First-principles data

According to optPBE-vdW, Au₃PSe₄ (I-42m) has a wavenumber of the lowest-lying optical phonon at the Brillouin zone centre (negative if imaginary) of -30.74 cm-1.